Calculations on CoFe$_{3}$ (No. 166) with PBEsol yield a length of lattice vector a of 7.910 Å and a cell parameter along the c axis of 2.430 Å.